Simulation summary

Al2PN (space group R3m) by PBEsol → elastic constant C44 48.41 GPa, Poisson's ratio (Hill average) 0.296, Vickers hardness (empirical estimate) 8.016 GPa, longitudinal speed of sound in a polycrystal 8.168 km/s, transverse speed of sound in a polycrystal 4.396 km/s, elastic Debye temperature 593.1 K